DFT results

1. Cu, at 9 GPa: rSCAN (remark: doubtful: it includes the strain energy of another functional's geometry) relative enthalpy ΔH (vs. HCP) -10.56 meV per atom
2. Y (space group #166), at 6 GPa: PET-MAD-S 1.6 (machine-learned potential) relative enthalpy ΔH (vs. HCP) 21.21 meV per atom